We ran r2SCAN+rVV10 on Ba/Hf co-doped SrTiO3 perovskite (4 Ba replacing Sr and 4 Hf replacing Ti per 8 f.u.) (single special quasirandom structure, fully relaxed (zero stress), SG Cc) (remark: not checked against measurements) and found that its mean bond length of Hf is 2.064 Å, its shortest bond of Hf is 2.014 Å, its effective coordination number of Hf is 6, its largest displacement of Hf from its ideal site is 0.04 Å and its largest displacement of O from its ideal site is 0.34 Å.